Simulation summary

Q: What does DFT (r2SCAN) give for an O atom (bonded to 1 In and 2 Ga; 2.79 Å from the defect) at interstitial H (charge -1; as H on metal; nearest metals In at 1.9 Å, In at 1.9 Å, In at 2.8 Å, Ga at 3.0 Å and Ga at 3.1 Å) in amorphous mixed oxide of indium, gallium and zinc in the atomic proportions 2:3:1 (remark: not checked against measurements; a learned potential made the glass; usually not the lowest form at this charge; includes a lasting rearrangement of the glass; without the cell's charged background, about 0.2 eV higher per unit of positive charge; with the core hole its sign may differ)?
A: The O 1s XPS binding energy shift (initial-state approximation) referenced to the mean of all O sites in the defect-free film is 0.09 eV and the O 1s binding energy shift without final-state effects, relative to the same atom in the absence of the defect is -0.25 eV.

Task: estimate the DFT (r2SCAN) result for an O atom (bonded to 2 In and 2 Zn; 3.79 Å from the defect) at an O vacancy holding one H (charge -1; as H on metal; the missing O was bonded to 1 In, 1 Ga and 1 Zn; nearest metals Ga at 1.8 Å, Zn at 2.1 Å, In at 2.6 Å, Zn at 3.0 Å and Ga at 3.2 Å) in amorphous mixed oxide of indium, gallium and zinc in the atomic proportions 1:2:1 (remark: not checked against measurements; a learned potential made the glass; it may ionize in a larger cell; metals trap two of the electrons, and in HSE06 such forms are almost never as stable as charge +1; without the cell's charged background, about 0.2 eV higher per unit of positive charge; with the core hole its sign may differ).
Answer: O 1s XPS binding energy shift (initial-state approximation) referenced to the mean of all O sites in the defect-free film -0.18 eV and O 1s binding energy shift without final-state effects, relative to the same atom in the absence of the defect -0.06 eV

Task: estimate the DFT (r2SCAN) result for an O atom (bonded to 3 Ga; 3.98 Å from the defect) at interstitial H (charge +1; as a hydroxyl; nearest metals Zn at 2.4 Å, Ga at 2.5 Å, Zn at 2.6 Å, Ga at 2.6 Å and Zn at 2.8 Å) in amorphous Ga-Zn-O with Ga:Zn = 1:5 (remark: not checked against measurements; a learned potential made the glass; without the cell's charged background, about 0.2 eV higher per unit of positive charge; with the core hole its sign may differ).
Answer: O 1s XPS binding energy shift (initial-state approximation) referenced to the mean of all O sites in the defect-free film 0.29 eV and O 1s binding energy shift without final-state effects, relative to the same atom in the absence of the defect 0.00 eV

Task: estimate the DFT (r2SCAN) result for an O atom (bonded to 2 In and 1 Ga; 2.92 Å from the defect) at an O vacancy (charge 0; the missing O was bonded to 2 In and 2 Ga; nearest metals Ga at 1.6 Å, Ga at 1.7 Å, In at 2.6 Å, In at 2.8 Å and Ga at 3.4 Å) in amorphous In-Ga oxide (In:Ga = 2:1) (remark: not checked against measurements; a learned potential made the glass; includes a lasting rearrangement of the glass; with the core hole its sign may differ).
Answer: O 1s XPS binding energy shift (initial-state approximation) referenced to the mean of all O sites in the defect-free film -0.25 eV and O 1s binding energy shift without final-state effects, relative to the same atom in the absence of the defect 0.01 eV

Task: estimate the DFT (r2SCAN) result for an O atom (bonded to 1 In, 2 Ga and 1 Zn; 2.81 Å from the defect) at interstitial H (charge -1; as H on metal; nearest metals In at 1.8 Å, Zn at 2.1 Å, Ga at 2.7 Å, Zn at 3.1 Å and Ga at 3.5 Å) in amorphous mixed oxide of indium, gallium and zinc in the atomic proportions 3:2:1 (remark: not checked against measurements; a learned potential made the glass; usually not the lowest form at this charge; without the cell's charged background, about 0.2 eV higher per unit of positive charge; with the core hole its sign may differ).
Answer: O 1s XPS binding energy shift (initial-state approximation) referenced to the mean of all O sites in the defect-free film 0.59 eV and O 1s binding energy shift without final-state effects, relative to the same atom in the absence of the defect -0.05 eV

Q: What does DFT (r2SCAN) give for an O atom (bonded to 2 Ga and 1 Zn; 3.76 Å from the defect) at interstitial H (charge +1; as a hydroxyl; nearest metals Ga at 2.4 Å, Ga at 2.5 Å, Ga at 2.7 Å, Ga at 3.1 Å and Ga at 3.4 Å) in amorphous Ga-Zn-O with Ga:Zn = 5:1 (remark: not checked against measurements; a learned potential made the glass; includes a lasting rearrangement of the glass; without the cell's charged background, about 0.2 eV higher per unit of positive charge; with the core hole its sign may differ)?
A: The O 1s XPS binding energy shift (initial-state approximation) referenced to the mean of all O sites in the defect-free film is 0.14 eV and the O 1s binding energy shift without final-state effects, relative to the same atom in the absence of the defect is 0.13 eV.

Q: What does DFT (r2SCAN) give for an O atom (bonded to 4 In; 3.77 Å from the defect) at an O vacancy holding one H (charge +1; as H on metal; the missing O was bonded to 1 In and 2 Zn; nearest metals Zn at 1.9 Å, In at 1.9 Å, Zn at 2.4 Å, In at 3.4 Å and In at 3.5 Å) in amorphous In-Zn-O with In:Zn = 2:1 (remark: not checked against measurements; a learned potential made the glass; without the cell's charged background, about 0.2 eV higher per unit of positive charge; with the core hole its sign may differ)?
A: The O 1s XPS binding energy shift (initial-state approximation) referenced to the mean of all O sites in the defect-free film is 0.41 eV and the O 1s binding energy shift without final-state effects, relative to the same atom in the absence of the defect is -0.16 eV.

Task: estimate the DFT (r2SCAN) result for an O atom (of a hydroxyl; neighbours Ga at 1.87 Å (which has 4 O), Ga at 1.96 Å (3 O); H at 0.969 Å; 0.97 Å from the defect) at an O vacancy holding two H (charge +2; as one H on metal and a hydroxyl; the missing O was bonded to 2 Ga and 1 Zn; nearest metals Ga at 1.8 Å, Ga at 1.9 Å, Zn at 3.2 Å, Ga at 3.4 Å and Ga at 3.5 Å) in amorphous Ga-Zn-O with Ga:Zn = 2:1 (remark: not checked against measurements; a learned potential made the glass; without the cell's charged background, about 0.2 eV higher per unit of positive charge; with the core hole its sign may differ).
Answer: O 1s XPS binding energy shift (initial-state approximation) referenced to the mean of all O sites in the defect-free film 1.13 eV and O 1s binding energy shift without final-state effects, relative to the same atom in the absence of the defect 1.44 eV

Q: What does DFT (r2SCAN) give for an O atom (bonded to 1 Ga and 3 Zn; 3.06 Å from the defect) at interstitial H (charge +1; as a hydroxyl; nearest metals Zn at 2.2 Å, Zn at 2.4 Å, Ga at 2.4 Å, In at 2.7 Å and Zn at 2.8 Å) in amorphous In-Ga-Zn oxide (In:Ga:Zn = 1:3:6) (remark: not checked against measurements; a learned potential made the glass; without the cell's charged background, about 0.2 eV higher per unit of positive charge; with the core hole its sign may differ)?
A: The O 1s XPS binding energy shift (initial-state approximation) referenced to the mean of all O sites in the defect-free film is -0.22 eV and the O 1s binding energy shift without final-state effects, relative to the same atom in the absence of the defect is 0.21 eV.

Q: What does DFT (r2SCAN) give for an O atom (bonded to 2 In and 1 Ga; 2.49 Å from the defect) at an O vacancy (charge +2; the missing O was bonded to 1 In and 2 Ga; nearest metals Ga at 2.0 Å, In at 2.1 Å, In at 2.8 Å, Ga at 3.0 Å and Ga at 3.1 Å) in amorphous InGaZnO4 cooled from the melt at 270 K/ps (remark: not checked against measurements; a learned potential made the glass; without the cell's charged background, about 0.2 eV higher per unit of positive charge; with the core hole its sign may differ)?
A: The O 1s XPS binding energy shift (initial-state approximation) referenced to the mean of all O sites in the defect-free film is 0.24 eV and the O 1s binding energy shift without final-state effects, relative to the same atom in the absence of the defect is 0.30 eV.

Task: estimate the DFT (r2SCAN) result for an O atom (bonded to 2 Ga and 1 Zn; 2.95 Å from the defect) at an O vacancy holding one H (charge +1; as H on metal; the missing O was bonded to 1 In, 1 Ga and 2 Zn; nearest metals Zn at 1.9 Å, Zn at 1.9 Å, In at 2.2 Å, Ga at 2.5 Å and Ga at 3.6 Å) in amorphous mixed oxide of indium, gallium and zinc in the atomic proportions 1:4:1 (remark: not checked against measurements; a learned potential made the glass; without the cell's charged background, about 0.2 eV higher per unit of positive charge; with the core hole its sign may differ).
Answer: O 1s XPS binding energy shift (initial-state approximation) referenced to the mean of all O sites in the defect-free film 0.21 eV and O 1s binding energy shift without final-state effects, relative to the same atom in the absence of the defect 0.12 eV

Task: estimate the DFT (r2SCAN) result for an O atom (bonded to 2 Ga and 1 Zn; 3.41 Å from the defect) at an O vacancy (charge +2; the missing O was bonded to 1 Ga and 2 Zn; nearest metals Zn at 2.4 Å, Zn at 2.5 Å, Ga at 3.0 Å, Zn at 3.1 Å and Ga at 3.3 Å) in amorphous mixed oxide of indium, gallium and zinc in the atomic proportions 1:1:2 (remark: not checked against measurements; a learned potential made the glass; without the cell's charged background, about 0.2 eV higher per unit of positive charge; with the core hole its sign may differ).
Answer: O 1s XPS binding energy shift (initial-state approximation) referenced to the mean of all O sites in the defect-free film 0.15 eV and O 1s binding energy shift without final-state effects, relative to the same atom in the absence of the defect -0.04 eV

Q: What does DFT (r2SCAN) give for an O atom (bonded to 1 In and 2 Ga; 1.81 Å from the defect) at an O vacancy holding two H (charge +2; as one H on metal and a hydroxyl; the missing O was bonded to 1 In and 2 Ga; nearest metals Ga at 1.8 Å, Ga at 1.9 Å, In at 2.3 Å, Ga at 3.1 Å and Ga at 3.3 Å) in amorphous In-Ga-O with In:Ga = 1:5 (remark: not checked against measurements; a learned potential made the glass; without the cell's charged background, about 0.2 eV higher per unit of positive charge; with the core hole its sign may differ)?
A: The O 1s XPS binding energy shift (initial-state approximation) referenced to the mean of all O sites in the defect-free film is 0.47 eV and the O 1s binding energy shift without final-state effects, relative to the same atom in the absence of the defect is 0.16 eV.

Q: What does DFT (r2SCAN) give for an O atom (bonded to 1 Ga and 2 Zn; 3.60 Å from the defect) at an O vacancy holding two H (charge +2; as one H on metal and a hydroxyl; the missing O was bonded to 2 Ga and 1 Zn; nearest metals Ga at 1.9 Å, Ga at 1.9 Å, Ga at 2.9 Å, Zn at 3.0 Å and Zn at 3.3 Å) in amorphous Ga-Zn-O with Ga:Zn = 1:2 (remark: not checked against measurements; a learned potential made the glass; without the cell's charged background, about 0.2 eV higher per unit of positive charge; with the core hole its sign may differ)?
A: The O 1s XPS binding energy shift (initial-state approximation) referenced to the mean of all O sites in the defect-free film is 0.12 eV and the O 1s binding energy shift without final-state effects, relative to the same atom in the absence of the defect is 0.16 eV.

Task: estimate the DFT (r2SCAN) result for an O atom (bonded to 1 In and 3 Zn; 3.36 Å from the defect) at an O vacancy (charge 0; the missing O was bonded to 4 Zn; nearest metals Zn at 1.2 Å, Zn at 1.5 Å, Zn at 2.6 Å, Zn at 3.0 Å and Zn at 3.0 Å) in amorphous In-Zn-O with In:Zn = 1:3 (remark: not checked against measurements; a learned potential made the glass; it may ionize in a larger cell; includes a lasting rearrangement of the glass; with the core hole its sign may differ).
Answer: O 1s XPS binding energy shift (initial-state approximation) referenced to the mean of all O sites in the defect-free film 0.01 eV and O 1s binding energy shift without final-state effects, relative to the same atom in the absence of the defect 0.01 eV

Task: estimate the DFT (r2SCAN) result for an O atom (bonded to 2 In and 1 Ga; 3.90 Å from the defect) at interstitial H (charge -1; as H on metal; nearest metals In at 1.8 Å, Ga at 2.2 Å, Zn at 2.6 Å, Zn at 2.7 Å and Ga at 2.9 Å) in amorphous In-Ga-Zn oxide (In:Ga:Zn = 5:1:6) (remark: not checked against measurements; a learned potential made the glass; usually not the lowest form at this charge; without the cell's charged background, about 0.2 eV higher per unit of positive charge; with the core hole its sign may differ).
Answer: O 1s XPS binding energy shift (initial-state approximation) referenced to the mean of all O sites in the defect-free film 0.22 eV and O 1s binding energy shift without final-state effects, relative to the same atom in the absence of the defect -0.07 eV

Q: What does DFT (r2SCAN) give for an O atom (bonded to 3 Zn; to 4 Zn without the defect; 1.61 Å from the defect) at interstitial H (charge +1; as a hydroxyl; nearest metals Zn at 2.3 Å, Zn at 2.4 Å, Zn at 2.6 Å, Zn at 2.7 Å and Zn at 2.8 Å) in amorphous In-Zn oxide (In:Zn = 1:5) (remark: not checked against measurements; a learned potential made the glass; includes a lasting rearrangement of the glass; without the cell's charged background, about 0.2 eV higher per unit of positive charge; with the core hole its sign may differ)?
A: The O 1s XPS binding energy shift (initial-state approximation) referenced to the mean of all O sites in the defect-free film is -0.34 eV and the O 1s binding energy shift without final-state effects, relative to the same atom in the absence of the defect is -0.16 eV.

Task: estimate the DFT (r2SCAN) result for an O atom (bonded to 2 In and 2 Zn; 3.18 Å from the defect) at interstitial H (charge -1; as H on metal; nearest metals Zn at 1.6 Å, Zn at 1.7 Å, In at 3.3 Å, Zn at 3.5 Å and In at 3.6 Å) in amorphous In-Zn-O with In:Zn = 1:1 (remark: not checked against measurements; a learned potential made the glass; usually not the lowest form at this charge; without the cell's charged background, about 0.2 eV higher per unit of positive charge; with the core hole its sign may differ).
Answer: O 1s XPS binding energy shift (initial-state approximation) referenced to the mean of all O sites in the defect-free film -0.11 eV and O 1s binding energy shift without final-state effects, relative to the same atom in the absence of the defect -0.17 eV

Q: What does DFT (r2SCAN) give for an O atom (bonded to 1 Ga and 2 Zn; 3.64 Å from the defect) at an O vacancy (charge +2; the missing O was bonded to 3 Ga; nearest metals Ga at 1.8 Å, Ga at 2.2 Å, Ga at 2.5 Å, Zn at 2.9 Å and Zn at 3.8 Å) in amorphous Ga-Zn-O with Ga:Zn = 1:1 (remark: not checked against measurements; a learned potential made the glass; includes a lasting rearrangement of the glass; without the cell's charged background, about 0.2 eV higher per unit of positive charge; with the core hole its sign may differ)?
A: The O 1s XPS binding energy shift (initial-state approximation) referenced to the mean of all O sites in the defect-free film is -0.49 eV and the O 1s binding energy shift without final-state effects, relative to the same atom in the absence of the defect is 0.00 eV.